{"compound": "orthorhombic TaW3S2Se6", "space_group": "Pmm2", "system": "point defect V_Se^{0} (site 1 of 3), cell size N_atoms = 24", "method": "HSE06", "density of states within about 0.4 eV of the Fermi energy [states/eV per atom]": 0.288}
{"compound": "Hf3TaFe4", "space_group": "P4/mmm", "system": "neutral Hf vacancy (site 1 of 2), 32-atom cell", "method": "r2SCAN", "density of states within about 0.4 eV of the Fermi energy [states/eV per atom]": 0.708, "spin polarization P close to the Fermi level [%]": -0.38, "net spin magnetization integrated over the cell [μB]": 14.54, "largest local spin magnetic moment μ_spin [μB]": 2.024}
{"compound": "trigonal Sr2Ag2PBi", "space_group": "P3m1", "system": "point defect V_Sr^{0} (site 2 of 2), cell size N_atoms = 24", "method": "r2SCAN", "density of states within about 0.4 eV of the Fermi energy [states/eV per atom]": 0.225}
{"compound": "Pt4GaSi", "space_group": "P4/mmm", "system": "Ge substituting for Ga, 1 in 4", "method": "HISS", "remark": "doubtful", "density of states within about 0.4 eV of the Fermi energy [states/eV per atom]": 0.137}
{"compound": "rhombohedral PdAu2Sn3", "space_group": "R-3c", "system": "point defect Ga_Sn, Ga doping level: 16.7%", "method": "optB86b-vdW", "density of states within about 0.4 eV of the Fermi energy [states/eV per atom]": 0.378}
{"compound": "B1 scandium monosulphide", "method": "mBEEF", "density of states within about 0.4 eV of the Fermi energy [states/eV per atom]": 0.556}
{"compound": "tetragonal CrFe2GaC", "space_group": "P4/mmm", "method": "HSE06", "density of states within about 0.4 eV of the Fermi energy [states/eV per atom]": 0.351, "spin polarization P close to the Fermi level [%]": -18.79, "largest local spin magnetic moment μ_spin [μB]": 2.548}
{"compound": "tetragonal ScAuIn5", "space_group": "P4/mmm", "system": "point defect Al_In (11-fold site), sublattice concentration 1/20", "method": "PBEsol", "density of states within about 0.4 eV of the Fermi energy [states/eV per atom]": 0.446}
{"compound": "ScRhIn5", "space_group": "P4/mmm", "system": "Y substituting for Sc, 1 in 4", "method": "HSE03", "density of states within about 0.4 eV of the Fermi energy [states/eV per atom]": 0.293}
{"compound": "tetragonal CaRh2GeP", "space_group": "I4mm", "system": "point defect P_Ge^{0}, cell size N_atoms = 25", "method": "PBEsol", "density of states within about 0.4 eV of the Fermi energy [states/eV per atom]": 0.509}
{"compound": "orthorhombic Y4Pd3Ge", "space_group": "Pmm2", "system": "point defect V_Y^{0} (next to 1 Ge and 6 Pd), cell size N_atoms = 32", "method": "HSE06", "density of states within about 0.4 eV of the Fermi energy [states/eV per atom]": 0.459}
{"compound": "tetragonal MgNiIn5", "space_group": "P4/mmm", "system": "point defect V_In^{0} (11-fold site), cell size N_atoms = 28", "method": "LDA", "density of states within about 0.4 eV of the Fermi energy [states/eV per atom]": 0.458}
{"compound": "Hf2Ti6C5", "space_group": "Cm", "system": "neutral Ti vacancy (site 3 of 4), 26-atom cell", "method": "r2SCAN", "density of states within about 0.4 eV of the Fermi energy [states/eV per atom]": 0.538}
{"compound": "Hf2WTiTe8", "space_group": "C2/m", "method": "LDA", "density of states within about 0.4 eV of the Fermi energy [states/eV per atom]": 0.559}
{"compound": "A15 V3Al", "method": "HSE06", "density of states within about 0.4 eV of the Fermi energy [states/eV per atom]": 1.147}
{"compound": "Pt6NbAl8", "space_group": "P-31m", "system": "far pair", "method": "BEEF-vdW", "density of states within about 0.4 eV of the Fermi energy [states/eV per atom]": 0.376}
{"compound": "monoclinic Y3Zn2Ga4", "space_group": "C2/m", "system": "point defect In_Ga (next to 2 Ga and 1 Zn), sublattice concentration 1/12", "method": "HSE12s", "density of states within about 0.4 eV of the Fermi energy [states/eV per atom]": 0.382}
{"compound": "cubic YZrMo4", "space_group": "F-43m", "method": "r2SCAN", "density of states within about 0.4 eV of the Fermi energy [states/eV per atom]": 0.866}
{"compound": "TaSe4", "space_group": "C2/c", "system": "neutral Ar interstitial, 30-atom cell", "method": "r2SCAN+SOC", "density of states within about 0.4 eV of the Fermi energy [states/eV per atom]": 0.230}
{"compound": "MoWVSe6", "space_group": "Cm", "method": "vdW-DF-C09", "density of states within about 0.4 eV of the Fermi energy [states/eV per atom]": 0.332, "spin polarization P close to the Fermi level [%]": -10.64, "largest local spin magnetic moment μ_spin [μB]": 0.556}
{"compound": "Ti2GaN MAX phase", "system": "point defect In_Ti, In doping level: 6.25%", "method": "rMS-RPBEl", "density of states within about 0.4 eV of the Fermi energy [states/eV per atom]": 0.430}
{"compound": "tetragonal Ca2Cu3AlGe4", "space_group": "P-4m2", "system": "point defect Cu_Ge^{0} (site 1 of 3), cell size N_atoms = 30", "method": "HSEsol", "density of states within about 0.4 eV of the Fermi energy [states/eV per atom]": 0.219}
{"compound": "L12 Pt3In", "space_group": "Pm-3m", "system": "point defect Ca_In, sublattice concentration 1/8", "method": "LDA (VWN)", "density of states within about 0.4 eV of the Fermi energy [states/eV per atom]": 0.722}
{"compound": "tetragonal HfNi2Si2", "space_group": "I4/mmm", "method": "LDA", "density of states within about 0.4 eV of the Fermi energy [states/eV per atom]": 0.563}